Task: estimate the transition-state theory on r²SCAN+rVV10 (no better than guessing on published processes) result for the initial uptake of tetrakis(ethylmethylamido)hafnium with no inhibitor on Cl-terminated Si(100)-(2×1) (one Cl per dimer atom) vs. a-SiO₂ (4.1 OH/nm²) (precursor pressure at the surface 10 Pa) (remark: this method missed its lab check on sticking probabilities; first steps on ideal surfaces, not a film's selectivity; one patch of a glass that a learned potential made; the limits are for a further step that takes 1 s or no time; the slab has a lower form; this approach missed its lab check on selectivity; uptake on Cl-terminated Si is rough; uptake on SiO2 may be too high).
Answer: log10 relative uptake rate (Cl-terminated Si vs. SiO₂, 150 °C, lower limit) -42.1, log10 relative uptake rate (Cl-terminated Si vs. SiO₂, 250 °C, lower limit) -38.4, log10 relative uptake rate (Cl-terminated Si vs. SiO₂, 350 °C, lower limit) -36.0, upper-bound log10 relative uptake rate on Cl-passivated Si with respect to SiO₂ at 150 °C -17.3, upper-bound log10 relative uptake rate on Cl-passivated Si with respect to SiO₂ at 250 °C -15.7 and upper-bound log10 relative uptake rate on Cl-passivated Si with respect to SiO₂ at 350 °C -14.6